DFT results

Formula & Symmetry & System & Method & Remark & ²⁷Al quadrupolar coupling constant [MHz] & Electric field gradient asymmetry parameter & Spin-up minus spin-down electron count in the atom's Voronoi cell [electrons] & Atomic s spin population ρ$_s$ (PAW sphere) [electrons] & p-orbital spin population in the atom's PAW sphere [electrons] & d-orbital spin population in the atom's PAW sphere [electrons] \\
\hline
α-Al2O3 & R-3c & Sb on Al's site, charge -3, spin 1/2, about C1 symmetry, nucleus: Al with 6 O at 1.82 to 1.99 Å, 4.65 Å from the atom with the most spin & HSE & this charge is never the stable one & -4.13 & 0.49 & 0.008 & 0.003 & 0.003 & 0.001 \\